Calculated properties

r2SCAN+rVV10 predicts that Cm₂SiI₂ (space group P-3m1, no. 164) has an average QTAIM charge on Cm of 1.52 e, a mean net atomic charge of Si from Bader analysis of -1.76 e and a mean net atomic charge of I from Bader analysis of -0.64 e.
DFT-r2SCAN predicts that Zn₃RuCa₂ (space group R-3m, no. 166) has a mean net atomic charge of Ca from Bader analysis of 1.29 e, a mean net atomic charge of Ru from Bader analysis of -1.22 e and a mean net atomic charge of Zn from Bader analysis of -0.46 e.